At the r²SCAN level, Mg9NiCu8Sn9 [I-4m2] shows a magnetic moment per atom of 0.0 μB per atom.
According to r²SCAN, LaY<sub>2</sub>Si<sub>2</sub> [I4/mmm] has a magnetic moment per atom of 0.0 μB per atom.
At the r2SCAN+rVV10 level, AlPS4 [P222] shows a magnetic moment per atom of 0.0 μB per atom.
At the r2SCAN+rVV10 level, Rb<sub>2</sub>NiBr<sub>6</sub> [I4/mmm] shows a magnetic moment per atom of 0.0 μB per atom.
At the r²SCAN level, AcThBiTe [P4/mmm] shows a magnetic moment per atom of 0.0 μB per atom.
According to r²SCAN, Zn(IO<sub>3</sub>)<sub>2</sub> [P2<sub>1</sub>] has a magnetic moment per atom of 0.0 μB per atom.
At the HSE level, Zn<sub>2</sub>Al<sub>3</sub>Sb<sub>3</sub>Se<sub>2</sub> [Imm2] shows a magnetic moment per atom of 0.0 μB per atom.
At the r²SCAN level, LiTcRu<sub>2</sub>Rh<sub>2</sub> [P-6m2] shows a magnetic moment per atom of 0.0 μB per atom.